Simulation summary

zincblende BAs, As(B)–As(B) complex, charge 0, atom: B with 4 As at 2.05 to 2.09 Å, 3.5 Å from the defect by PBEsol ΔSCF on r²SCAN geometries (remark: such values missed their lab check, which had only other elements; one k-point can split like atoms by about 0.3 eV) → B 1s core-level binding energy shift from the defect-free crystal 0.10 eV